First-principles data

Compound	Space group	Functional	E_f [eV/atom]
HgKRbBr4	P21/m	r²SCAN+rVV10	-1.37
ordered PbTe0.25Se0.75	Cmmm	r²SCAN+rVV10	-0.61